Computed values

When TaAg₆Sb (P4/mmm) is calculated with PBEsol (remark: without LO-TO splitting), the ω_max(Γ) is 163 cm^-1. When CaAl₂Te₄ (I422) is calculated with PBEsol (remark: without LO-TO splitting), the ω_max(Γ) is 343 cm^-1. We ran MACE-MPA-0 (machine-learned potential) on Ta4NbC4 (I4/m) (remark: without LO-TO splitting) and found that its ω_max(Γ) is 636 cm^-1. We ran PET-OMAD-S+D3(BJ) (machine-learned potential) on Cu₄Cl₂IBr (I4̄) (remark: without LO-TO splitting) and found that its ω_max(Γ) is 258 cm^-1.